[DFT-PBEsol] MnCo2Al [Fm-3m], Fe substituting for Co, 1 in 16 (remark: doubtful): average DOS within approximately ±0.4 eV of the Fermi level = 0.706 states/eV per atom, spin polarisation near the Fermi level = 71.34 %, cell spin magnetic moment = 31.05 μ_B, maximum site-projected spin moment = 2.606 μ_B
[r²SCAN+rVV10] TiCr3C2N2 [No. 12]: average DOS within approximately ±0.4 eV of the Fermi level = 0.470 states/eV per atom
[DFT-PBEsol] MnNi2Al4 [No. 166], zinc substituting for nickel (Zn_{Ni}), 1 in 8: average DOS within approximately ±0.4 eV of the Fermi level = 0.538 states/eV per atom, spin polarisation near the Fermi level = -43.79 %, cell spin magnetic moment = 5.056 μ_B, maximum site-projected spin moment = 1.686 μ_B
[DFT-PBEsol] Ti2TaNbAl10Hg2 [No. 99], middle pair: average DOS within approximately ±0.4 eV of the Fermi level = 0.540 states/eV per atom, pair binding energy (negative = bound) = -0.535 eV
[DFT (LDA)] Hf5FeSb2 [No. 15], molybdenum substituting for iron (Mo_{Fe}), 1 in 4: average DOS within approximately ±0.4 eV of the Fermi level = 0.948 states/eV per atom
[DFT-r2SCAN] LaMnAl11 [No. 2], nickel substituting for aluminum (Ni_{Al}) (next to 10 Al), 1 in 22: average DOS within approximately ±0.4 eV of the Fermi level = 0.421 states/eV per atom
[r²SCAN+SOC] HfCu4Zn4 [I4/mmm], Ga substituting for Zn, 1 in 12: average DOS within approximately ±0.4 eV of the Fermi level = 0.318 states/eV per atom
[DFT-r2SCAN] WC-type molybdenum mononitride, scandium substituting for molybdenum (Sc_{Mo}), 12.5% Sc: average DOS within approximately ±0.4 eV of the Fermi level = 0.435 states/eV per atom
[DFT-PBEsol] TiCu9In2 [No. 12], neutral copper-on-indium antisite (Cu_{In}), 36-atom cell: average DOS within approximately ±0.4 eV of the Fermi level = 0.536 states/eV per atom
[HISS] HfCoIn5 [P4/mmm]: average DOS within approximately ±0.4 eV of the Fermi level = 0.334 states/eV per atom
[DFT-HSE06] NiAg2Al3 [No. 187], neutral aluminum interstitial (Al_{i}), 24-atom cell: average DOS within approximately ±0.4 eV of the Fermi level = 0.235 states/eV per atom
[DFT-PBEsol] Mg2Pt4AlSi3 [No. 115], neutral platinum-on-magnesium antisite (Pt_{Mg}), 40-atom cell: average DOS within approximately ±0.4 eV of the Fermi level = 0.379 states/eV per atom